DFT results

With r²SCAN+rVV10, we obtain for Rb3Na3MgI8 (space group R-3m) an electric field gradient Vzz at Rb of -3.31 ×10²¹ V/m², an EFG asymmetry parameter η at the Rb site of 0.07, a size of the Rb NMR quadrupolar coupling CQ of 10.7 MHz, a highest zero-field quadrupole resonance frequency of the Rb nuclei of 5.35 MHz, an electric field gradient Vzz at Na of 0.20 ×10²¹ V/m² and an EFG asymmetry parameter η at the Na site of 0.25.

With r²SCAN+rVV10, we obtain for NbS2 (space group P-6m2) an electric field gradient Vzz at Nb of -7.81 ×10²¹ V/m², an EFG asymmetry parameter η at the Nb site of 0.10, a size of the Nb NMR quadrupolar coupling CQ of 60.4 MHz, a highest zero-field quadrupole resonance frequency of the Nb nuclei of 10.1 MHz, an electric field gradient Vzz at S of -3.87 ×10²¹ V/m² and an EFG asymmetry parameter η at the S site of 0.01.